{"compound": "ordered ReS0.5SeTe0.5", "space_group": "P-1, #2", "system": "ultrathin sheet, 1 layer thick", "method": "HISS", "electron affinity χ [eV]": 3.8}